Computed values

## WSe3 (tungsten triselenide) (Im-3), -1% (001) biaxial strain
r2SCAN results
remark: without LO-TO splitting
top zone-centre optical mode: 280 1/cm

## TaZr2Ge6 (C222)
PBEsol results
density of states within about 0.2 eV of the Fermi energy: 0.304 states/eV per atom
Voigt–Reuss–Hill shear modulus: 104.7 GPa
Young's modulus (Voigt–Reuss–Hill average): 250.5 GPa
ν_VRH: 0.197
polycrystalline longitudinal sound velocity: 5.645 km s⁻¹
polycrystalline shear wave velocity: 3.469 km s⁻¹

## Ti6PtSn (Pm-3)
PET-MAD-S 1.6 (machine-learned potential) results
mean atomic volume: 16.8 Å³ per atom

## Sc2YAlN4 (P3m1)
r2SCAN results
CBM effective mass: 0.37 m₀